DFT results

Crystal & Case & Functional & Remark & Isotropic part of the zinc-67 hyperfine coupling [MHz] & Axial component (A∥ − A$_{iso}$)/2 of the ⁶⁷Zn hyperfine tensor [MHz] \\
\hline
zinc oxide & Cu–S defect pair ($\mathrm{Cu_{Zn}}$–$\mathrm{S_{O}}$), charge +1, spin 1, about Cs symmetry, nucleus: Zn with 4 O at 1.94 to 2.03 Å, 3.03 Å from the atom with the most spin & r2SCAN on HSE06 geometries & another electronic state than HSE06's; the isotropic part lacks core polarization & -3.79 & 0.51 \\